According to PBEsol+DMFT, Ti2SiGe in Pmc21 (1 + 1 superlattice) has a largest paramagnetic-state d-shell local moment at long times of 0.047 μ_B, a max. d-shell μ_inst of 1.643 μ_B and a m*/m_band of 1.149.
At the PBEsol+DMFT level, Cr2Ga in I4/mmm, No. 139 shows a largest paramagnetic-state d-shell local moment at long times of 0.264 μ_B, a max. d-shell μ_inst of 1.968 μ_B and a m*/m_band of 1.354.